{"compound": "scheelite-type lutetium orthovanadate", "space_group": "No. 88", "system": "point defect Sn_V, 1 in 4", "method": "GGA-PBEsol", "net spin moment of the cell [μB]": 1, "largest spin moment on one atom [μB]": 0.117}
{"compound": "HgLiCsSe2", "space_group": "No. 119", "system": "point defect Mg_Li, 1 in 5", "method": "r2SCAN+rVV10", "substitution energy [eV]": 0.78}
{"compound": "HfTa2NbN4", "space_group": "P3m1", "system": "(11-20) surface, 4.5 Å film", "method": "r²SCAN", "work function [eV]": 4.03}
{"compound": "SnSi15", "space_group": "No. 156", "system": "point defect V_Si^0 (site 9 of 15), 64-atom cell", "method": "TM", "density of states within about 0.4 eV of the Fermi level [states/eV per atom]": 0.107}